crystal, system, method, remark, ⁶⁷Zn quadrupolar coupling constant C_Q [MHz], asymmetry parameter of the nuclear quadrupole interaction
a-InGaZnO4 at a low density of 5.24 g/cm³, "Zn atom (bonded to 4 O; 3.31 Å from the defect) at interstitial H (charge -1; as a hydroxyl; nearest metals Zn at 2.3 Å, Zn at 2.6 Å, In at 2.9 Å, In at 3.0 Å and In at 3.3 Å)", r2SCAN meta-GGA, "such values missed their lab check; a learned potential made the glass; metals trap two of the electrons, and in HSE06 such forms are almost never as stable as charge +1", -10.0, 0.85